{"compound": "Al3Sc2Zn", "space_group": "R-3m, No. 166", "system": "+1.5% biaxial strain in the (0001) plane, other dimensions held", "method": "r2SCAN-L", "electronic DOS in a window of about ±0.2 eV centered on the Fermi energy [states/eV per atom]": 0.713, "total energy per atom referenced to zero strain [meV/atom]": 4.942, "average in-plane stress (tensile positive) [GPa]": 3.348}
{"compound": "AgNi4Zr", "space_group": "F-43m, No. 216", "system": "-1.2% biaxial strain in the (001) plane", "method": "r2SCAN+SOC", "electronic DOS in a window of about ±0.2 eV centered on the Fermi energy [states/eV per atom]": 0.611, "total energy per atom referenced to zero strain [meV/atom]": 3.650, "average in-plane stress (tensile positive) [GPa]": -3.861}
{"compound": "Ag2CuPt", "space_group": "P4mm, No. 99", "method": "r2SCAN+SOC", "electronic DOS in a window of about ±0.2 eV centered on the Fermi energy [states/eV per atom]": 0.368, "mean Fermi speed [10⁵ m/s]": 7.726}
{"compound": "TiW", "space_group": "Cmmm, No. 65", "method": "AM05", "electronic DOS in a window of about ±0.2 eV centered on the Fermi energy [states/eV per atom]": 1.398, "mean Fermi speed [10⁵ m/s]": 4.063}
{"compound": "B4V3", "space_group": "Immm, No. 71", "system": "on the lattice of Mo3B4", "method": "DFT-LDA", "electronic DOS in a window of about ±0.2 eV centered on the Fermi energy [states/eV per atom]": 0.505}
{"compound": "BaCu4La", "space_group": "P6/mmm, No. 191", "method": "SG4", "remark": "doubtful", "electronic DOS in a window of about ±0.2 eV centered on the Fermi energy [states/eV per atom]": 0.545}
{"compound": "CuIn4Pd", "space_group": "P4/mmm, No. 123", "method": "GGA-PBEsol", "remark": "doubtful", "electronic DOS in a window of about ±0.2 eV centered on the Fermi energy [states/eV per atom]": 0.328}
{"compound": "Cu2In", "space_group": "Cmcm, No. 63", "system": "+0.5% biaxial strain in the (001) plane", "method": "DFT-LDA", "electronic DOS in a window of about ±0.2 eV centered on the Fermi energy [states/eV per atom]": 0.262, "total energy per atom referenced to zero strain [meV/atom]": 0.239, "average in-plane stress (tensile positive) [GPa]": 0.599}
{"compound": "NiAs-type CuSn", "system": "+2.4% biaxial strain in the (10-10) plane", "method": "TM", "electronic DOS in a window of about ±0.2 eV centered on the Fermi energy [states/eV per atom]": 0.331, "mean Fermi speed [10⁵ m/s]": 11.30, "total energy per atom referenced to zero strain [meV/atom]": 5.323, "average in-plane stress (tensile positive) [GPa]": 3.044}
{"compound": "GeSSc", "space_group": "P4/nmm, No. 129", "method": "optB88-vdW", "electronic DOS in a window of about ±0.2 eV centered on the Fermi energy [states/eV per atom]": 0.341}
{"compound": "LiNi4Sb", "space_group": "F-43m", "method": "DFT-LDA", "electronic DOS in a window of about ±0.2 eV centered on the Fermi energy [states/eV per atom]": 0.836}
{"compound": "NbSi", "space_group": "Fm-3m, No. 225", "method": "sX-LDA", "electronic DOS in a window of about ±0.2 eV centered on the Fermi energy [states/eV per atom]": 0.570, "mean Fermi speed [10⁵ m/s]": 6.710}
{"compound": "Al2As4In3N", "space_group": "R3m, No. 160", "system": "on the lattice of In3Al2NP4", "method": "DFT-LDA", "electronic DOS in a window of about ±0.2 eV centered on the Fermi energy [states/eV per atom]": 0.067}
{"compound": "Ta3Ru", "space_group": "Pm-3n", "method": "rMS-RPBEl", "electronic DOS in a window of about ±0.2 eV centered on the Fermi energy [states/eV per atom]": 0.623}
{"compound": "CNbSiW", "space_group": "Pmm2, No. 25", "system": "on the lattice of WMoCSi", "method": "LDA+SOC", "electronic DOS in a window of about ±0.2 eV centered on the Fermi energy [states/eV per atom]": 0.575, "mean Fermi speed [10⁵ m/s]": 3.462}
{"compound": "Al2CuTi", "space_group": "P4/mmm, No. 123", "method": "r2SCAN+SOC", "electronic DOS in a window of about ±0.2 eV centered on the Fermi energy [states/eV per atom]": 0.436}
{"compound": "AuCoCuSn", "space_group": "P3m1, No. 156", "system": "at 15 GPa", "method": "vdW-DF3-opt1", "electronic DOS in a window of about ±0.2 eV centered on the Fermi energy [states/eV per atom]": 0.580, "mean Fermi speed [10⁵ m/s]": 3.815}
{"compound": "Cu2MgPd3", "space_group": "P-3m1, No. 164", "system": "on the lattice of Pd3AgCu2", "method": "WC", "electronic DOS in a window of about ±0.2 eV centered on the Fermi energy [states/eV per atom]": 0.445}
{"compound": "MgPt6Sn", "space_group": "P4/mmm, No. 123", "method": "r2SCAN meta-GGA", "electronic DOS in a window of about ±0.2 eV centered on the Fermi energy [states/eV per atom]": 0.664}
{"compound": "SnGeAs2", "space_group": "I-42d", "method": "GGA-PBEsol", "electronic DOS in a window of about ±0.2 eV centered on the Fermi energy [states/eV per atom]": 0.305}
{"compound": "CaGaRh2Si", "space_group": "I4mm, No. 107", "system": "at 15 GPa", "method": "HISS+SOC", "electronic DOS in a window of about ±0.2 eV centered on the Fermi energy [states/eV per atom]": 0.280}
{"compound": "Au4Sc", "space_group": "I4/m, No. 87", "system": "+2.4% uniaxial strain along [110]", "method": "LAK", "electronic DOS in a window of about ±0.2 eV centered on the Fermi energy [states/eV per atom]": 0.278}
{"compound": "ordered Al0.5Ga1.5NAs", "space_group": "P3m1, No. 156", "method": "PBEsol+SOC", "electronic DOS in a window of about ±0.2 eV centered on the Fermi energy [states/eV per atom]": 0.081}
{"compound": "Co5MnPd2", "space_group": "I4/mmm, No. 139", "method": "r2SCAN+rVV10", "electronic DOS in a window of about ±0.2 eV centered on the Fermi energy [states/eV per atom]": 0.531, "spin polarization P close to the Fermi level [%]": -50.16, "largest local magnetic moment (spin contribution) [Bohr magnetons]": 3.755}
{"compound": "AlB2-type VB2", "space_group": "P6/mmm", "system": "+4.5% shear strain between [0001] and [1-100]", "method": "HSE06 hybrid DFT", "electronic DOS in a window of about ±0.2 eV centered on the Fermi energy [states/eV per atom]": 0.300, "mean Fermi speed [10⁵ m/s]": 6.231, "total energy per atom referenced to zero strain [meV/atom]": 12.39, "shear stress σ_s [GPa]": 11.50}
{"compound": "As3BGa3N", "space_group": "Cm, No. 8", "method": "r2SCAN meta-GGA", "electronic DOS in a window of about ±0.2 eV centered on the Fermi energy [states/eV per atom]": 0.055}
{"compound": "Au2Si", "space_group": "Fm-3m, No. 225", "method": "WC", "electronic DOS in a window of about ±0.2 eV centered on the Fermi energy [states/eV per atom]": 0.359, "mean Fermi speed [10⁵ m/s]": 11.69}
{"compound": "Ga2MnRu3", "space_group": "P-3m1, No. 164", "system": "on the lattice of MnNi3Ga2", "method": "WC", "electronic DOS in a window of about ±0.2 eV centered on the Fermi energy [states/eV per atom]": 0.527, "spin polarization P close to the Fermi level [%]": 14.52, "largest local magnetic moment (spin contribution) [Bohr magnetons]": 2.373}
{"compound": "B1 indium monoarsenide", "system": "+2% biaxial strain in the (001) plane, other dimensions held", "method": "HSE06 hybrid DFT", "electronic DOS in a window of about ±0.2 eV centered on the Fermi energy [states/eV per atom]": 0.517, "mean Fermi speed [10⁵ m/s]": 8.586, "total energy per atom referenced to zero strain [meV/atom]": 9.899, "average in-plane stress (tensile positive) [GPa]": 3.282}
{"compound": "vanadium monohydride", "space_group": "Cccm, No. 66", "method": "DFT-LDA", "electronic DOS in a window of about ±0.2 eV centered on the Fermi energy [states/eV per atom]": 0.332, "mean Fermi speed [10⁵ m/s]": 4.290}
{"compound": "AlNi2", "space_group": "I4/mmm, No. 139", "method": "HSE06 hybrid DFT", "electronic DOS in a window of about ±0.2 eV centered on the Fermi energy [states/eV per atom]": 0.399, "mean Fermi speed [10⁵ m/s]": 5.966}
{"compound": "AgPd2Sn", "space_group": "Fm-3m, No. 225", "method": "LDA+SOC", "electronic DOS in a window of about ±0.2 eV centered on the Fermi energy [states/eV per atom]": 0.399, "mean Fermi speed [10⁵ m/s]": 9.011}